## GaHf6As2 in P-62m
r2SCAN meta-GGA results
shortest Hf–Ga bond length: 2.64 Å
shortest Hf–As bond length: 2.76 Å

## CaH4P2O8 in P-1
r2SCAN meta-GGA results
r2SCAN band gap without spin-orbit coupling: 6.53 eV

## Sr4Al5 in P63/mmc
r2SCAN meta-GGA results
D(EF): 0.50 per eV per atom

## Zr2ScP3 in Pnma
r2SCAN meta-GGA results
D(EF): 0.37 per eV per atom

## Y4Zn3Al in Pmmm
r2SCAN meta-GGA results
shear modulus G: 41.8 GPa
elastic modulus (E): 103 GPa
negative ratio of transverse to axial strain: 0.24
calculated density: 5.25 g/cm3
bulk modulus under hydrostatic loading: 65.6 GPa
elastic anisotropy (universal index): 0.84

## Y6RhSe3S2 in C2/m
r2SCAN meta-GGA results
ρλ along the worst axis: 40.0 ×10⁻¹⁶ Ω m²

## SnAu2MgSr in I-4m2
r2SCAN meta-GGA results
interband imaginary permittivity ε″ at 3 eV: 9.3
interband imaginary permittivity ε″ at 5 eV: 4.9

## Pa2CeLi3Se6 in C2/m
r2SCAN meta-GGA results
net spin moment: 0.00 μB/atom